Calculations on tetragonal HoOs2Si2 (I4/mmm, tetragonal) with r²SCAN yield a reflectance at a wavelength of 450 nm of 36 %, a reflectance at a wavelength of 550 nm of 37 %, a reflectance at a wavelength of 633 nm of 40 % and a reflectance at a wavelength of 650 nm of 44 %.
Calculations on tetragonal La3AgIn12 (P4/mmm, tetragonal) with r²SCAN yield a reflectance at a wavelength of 450 nm of 71 %, a reflectance at a wavelength of 550 nm of 73 %, a reflectance at a wavelength of 633 nm of 76 % and a reflectance at a wavelength of 650 nm of 76 %.
With r²SCAN, we obtain for cubic Ti3ZnN (Pm-3m, cubic) a reflectance at a wavelength of 450 nm of 56 %, a reflectance at a wavelength of 550 nm of 50 %, a reflectance at a wavelength of 633 nm of 56 % and a reflectance at a wavelength of 650 nm of 57 %.
Calculations on Ag2GaSnTe4 (Fmm2) with r2SCAN+rVV10 yield a reflectance at a wavelength of 450 nm of 30 %, a reflectance at a wavelength of 550 nm of 27 %, a reflectance at a wavelength of 633 nm of 25 % and a reflectance at a wavelength of 650 nm of 25 %.
With r²SCAN, we obtain for rhombohedral Ca4Mg3 (R-3, rhombohedral) a reflectance at a wavelength of 450 nm of 57 %, a reflectance at a wavelength of 550 nm of 61 %, a reflectance at a wavelength of 633 nm of 71 % and a reflectance at a wavelength of 650 nm of 73 %.
Calculations on orthorhombic Y4RhS3 (Cmmm, orthorhombic) with r²SCAN yield a reflectance at a wavelength of 450 nm of 37 %, a reflectance at a wavelength of 550 nm of 36 %, a reflectance at a wavelength of 633 nm of 26 % and a reflectance at a wavelength of 650 nm of 25 %.
Calculations on hexagonal LaNi2Rh3 (P6/mmm, hexagonal) with r²SCAN yield a reflectance at a wavelength of 450 nm of 61 %, a reflectance at a wavelength of 550 nm of 68 %, a reflectance at a wavelength of 633 nm of 68 % and a reflectance at a wavelength of 650 nm of 69 %.
With r²SCAN, we obtain for La4Ni3Rh (Pmm2) a reflectance at a wavelength of 450 nm of 54 %, a reflectance at a wavelength of 550 nm of 58 %, a reflectance at a wavelength of 633 nm of 58 % and a reflectance at a wavelength of 650 nm of 57 %.
With r²SCAN, we obtain for AgGaSn (Imm2) a reflectance at a wavelength of 450 nm of 67 %, a reflectance at a wavelength of 550 nm of 69 %, a reflectance at a wavelength of 633 nm of 69 % and a reflectance at a wavelength of 650 nm of 69 %.
Calculations on La3CuZn2 (P4/mmm) with r²SCAN yield a reflectance at a wavelength of 450 nm of 62 %, a reflectance at a wavelength of 550 nm of 60 %, a reflectance at a wavelength of 633 nm of 58 % and a reflectance at a wavelength of 650 nm of 58 %.
Calculations on tetragonal LaGa6 (P4/nbm, tetragonal) with r²SCAN yield a reflectance at a wavelength of 450 nm of 59 %, a reflectance at a wavelength of 550 nm of 62 %, a reflectance at a wavelength of 633 nm of 65 % and a reflectance at a wavelength of 650 nm of 64 %.
Calculations on tetragonal BaMgAlSi2 (I-4m2, tetragonal) with r²SCAN yield a reflectance at a wavelength of 450 nm of 53 %, a reflectance at a wavelength of 550 nm of 47 %, a reflectance at a wavelength of 633 nm of 47 % and a reflectance at a wavelength of 650 nm of 47 %.
Calculations on orthorhombic Sr2NiCuGa2 (Ibam, orthorhombic) with r²SCAN yield a reflectance at a wavelength of 450 nm of 49 %, a reflectance at a wavelength of 550 nm of 54 %, a reflectance at a wavelength of 633 nm of 55 % and a reflectance at a wavelength of 650 nm of 56 %.
With r²SCAN, we obtain for orthorhombic ZrNiAl3 (Pnma, orthorhombic) a reflectance at a wavelength of 450 nm of 51 %, a reflectance at a wavelength of 550 nm of 50 %, a reflectance at a wavelength of 633 nm of 52 % and a reflectance at a wavelength of 650 nm of 52 %.
With r²SCAN, we obtain for monoclinic MgGa (C2/m, monoclinic) a reflectance at a wavelength of 450 nm of 80 %, a reflectance at a wavelength of 550 nm of 80 %, a reflectance at a wavelength of 633 nm of 82 % and a reflectance at a wavelength of 650 nm of 83 %.
With r²SCAN, we obtain for cubic Sc2MgRh (Fm-3m, cubic) a reflectance at a wavelength of 450 nm of 42 %, a reflectance at a wavelength of 550 nm of 37 %, a reflectance at a wavelength of 633 nm of 37 % and a reflectance at a wavelength of 650 nm of 38 %.
With r²SCAN, we obtain for tetragonal Zr3Pd2Zn (P4/mmm, tetragonal) a reflectance at a wavelength of 450 nm of 44 %, a reflectance at a wavelength of 550 nm of 57 %, a reflectance at a wavelength of 633 nm of 62 % and a reflectance at a wavelength of 650 nm of 63 %.
Calculations on Zr7Ni10 (Cmce) with r²SCAN yield a reflectance at a wavelength of 450 nm of 50 %, a reflectance at a wavelength of 550 nm of 54 %, a reflectance at a wavelength of 633 nm of 54 % and a reflectance at a wavelength of 650 nm of 56 %.
With r²SCAN, we obtain for L12 Ni3Pd (Pm-3m) a reflectance at a wavelength of 450 nm of 70 %, a reflectance at a wavelength of 550 nm of 72 %, a reflectance at a wavelength of 633 nm of 73 % and a reflectance at a wavelength of 650 nm of 73 %.
Calculations on tetragonal CaLaNi4Ge4 (P4/mmm, tetragonal) with r²SCAN yield a reflectance at a wavelength of 450 nm of 42 %, a reflectance at a wavelength of 550 nm of 41 %, a reflectance at a wavelength of 633 nm of 41 % and a reflectance at a wavelength of 650 nm of 41 %.
Calculations on tetragonal Y2CoInC (P4/mmm, tetragonal) with r²SCAN yield a reflectance at a wavelength of 450 nm of 49 %, a reflectance at a wavelength of 550 nm of 50 %, a reflectance at a wavelength of 633 nm of 50 % and a reflectance at a wavelength of 650 nm of 50 %.
With r²SCAN, we obtain for hexagonal CrN (P-6m2, hexagonal) a reflectance at a wavelength of 450 nm of 44 %, a reflectance at a wavelength of 550 nm of 46 %, a reflectance at a wavelength of 633 nm of 47 % and a reflectance at a wavelength of 650 nm of 47 %.
Calculations on Ba2MgPd4In3 (P-4m2) with r²SCAN yield a reflectance at a wavelength of 450 nm of 40 %, a reflectance at a wavelength of 550 nm of 66 %, a reflectance at a wavelength of 633 nm of 68 % and a reflectance at a wavelength of 650 nm of 68 %.
With r²SCAN, we obtain for orthorhombic SrPdCd2 (Cmcm, orthorhombic) a reflectance at a wavelength of 450 nm of 51 %, a reflectance at a wavelength of 550 nm of 64 %, a reflectance at a wavelength of 633 nm of 71 % and a reflectance at a wavelength of 650 nm of 70 %.
With r²SCAN, we obtain for tetragonal SrMgPdSn2 (P4/nmm, tetragonal) a reflectance at a wavelength of 450 nm of 44 %, a reflectance at a wavelength of 550 nm of 46 %, a reflectance at a wavelength of 633 nm of 40 % and a reflectance at a wavelength of 650 nm of 39 %.
With r²SCAN, we obtain for tetragonal BaCuZnGa2 (I-4m2, tetragonal) a reflectance at a wavelength of 450 nm of 51 %, a reflectance at a wavelength of 550 nm of 49 %, a reflectance at a wavelength of 633 nm of 57 % and a reflectance at a wavelength of 650 nm of 58 %.
With r2SCAN+rVV10, we obtain for cubic SrY6Te8 (Fm-3m, cubic) a reflectance at a wavelength of 450 nm of 29 %, a reflectance at a wavelength of 550 nm of 18 %, a reflectance at a wavelength of 633 nm of 11 % and a reflectance at a wavelength of 650 nm of 10 %.
With r²SCAN, we obtain for orthorhombic Y3BS2 (Fddd, orthorhombic) a reflectance at a wavelength of 450 nm of 26 %, a reflectance at a wavelength of 550 nm of 27 %, a reflectance at a wavelength of 633 nm of 34 % and a reflectance at a wavelength of 650 nm of 35 %.
With r²SCAN, we obtain for tetragonal Nb14MoIn (P4/mmm, tetragonal) a reflectance at a wavelength of 450 nm of 56 %, a reflectance at a wavelength of 550 nm of 60 %, a reflectance at a wavelength of 633 nm of 67 % and a reflectance at a wavelength of 650 nm of 67 %.
With r²SCAN, we obtain for cubic Co8PdS8 (Fm-3m, cubic) a reflectance at a wavelength of 450 nm of 64 %, a reflectance at a wavelength of 550 nm of 61 %, a reflectance at a wavelength of 633 nm of 55 % and a reflectance at a wavelength of 650 nm of 55 %.
Calculations on monoclinic CrNiB (C2/m, monoclinic) with r²SCAN yield a reflectance at a wavelength of 450 nm of 55 %, a reflectance at a wavelength of 550 nm of 57 %, a reflectance at a wavelength of 633 nm of 62 % and a reflectance at a wavelength of 650 nm of 62 %.
With r²SCAN, we obtain for tetragonal Ca2InGa7 (P-4m2, tetragonal) a reflectance at a wavelength of 450 nm of 66 %, a reflectance at a wavelength of 550 nm of 61 %, a reflectance at a wavelength of 633 nm of 60 % and a reflectance at a wavelength of 650 nm of 60 %.